Crystal	Symmetry	Case	Theory	Remark	Result
Ba3SrY2Sb2O12	R3	holes	r²SCAN with spin–orbit coupling	-	Seebeck coefficient at 300 K (doping 1e+18 per cm³) 756 μV/K; Seebeck coefficient at 300 K (doping 1e+19 per cm³) 558 μV/K; Seebeck coefficient at 300 K (doping 1e+20 per cm³) 359 μV/K; Seebeck coefficient at 300 K (doping 1e+21 per cm³) 159 μV/K
TiSnO$_{4}$	I$\bar{4}$m2	conduction-band electrons	HSE06 with spin–orbit coupling	-	highest power factor over relaxation time (300 K) 11 ×10¹⁰ W/(m K² s); highest power factor over relaxation time (600 K) 21 ×10¹⁰ W/(m K² s); highest power factor over relaxation time (900 K) 30 ×10¹⁰ W/(m K² s)
LiGaGeO$_{4}$	R$\bar{3}$	600 K	DFT (r2SCAN)	-	lattice thermal conductivity within one 100 nm grain (a) 2.2 W/(m K); lattice thermal conductivity within one 100 nm grain (b) 2.2 W/(m K); lattice thermal conductivity within one 100 nm grain (c) 3.0 W/(m K)
CaIr$_{2}$P$_{2}$	P3$_{2}$21	-	r²SCAN with spin–orbit coupling	The undoped crystal's own electrons and holes change the coefficient by 10 μV/K or more up to 10¹⁸ per cm³ at 300 K, up to 10²⁰ at 600 K and up to 10²⁰ at 900 K, and the second set's often at heavier doping and lower temperature too. Those values, of which some even have their sign reversed, hang on the gap, and on giving electrons and holes the same relaxation time. r2SCAN usually makes a gap too narrow. HSE06 gives these bands a gap of 0.57 eV	undoped carriers of each sign (300 K) 1e+17 per cm³; undoped carriers of each sign (600 K) 1.1e+19 per cm³; undoped carriers of each sign (900 K) 6.9e+19 per cm³